Computed values

Formula & Space group & Case & Theory & Mean outward shift of the defect site's first shell of neighbours [Å] & Largest shift of a host atom [Å] \\
\hline
InGa2P3 & I-4m2 & neutral In vacancy, 30-atom cell & GGA-PBEsol & -0.358 & 0.408 \\
cobalt blue (CoAl2O4) & - & v_Co^0, 28 atoms/cell & DFT-LDA & 0.057 & 0.075 \\